First-principles data

| Compound | Space group | Case | Method | Remark | Surface energy per unit area [J/m2] |
|---|---|---|---|---|---|
| BiCoCuIn | Pmc2₁, orthorhombic | (110) surface, 12.9 Å film | r2SCAN meta-GGA | doubtful: it includes the strain energy of another functional's geometry | 0.69 |
| PdNi4 | I4/m | (110) surface, 8.0 Å film | EAM (force field) | - | 2.03 |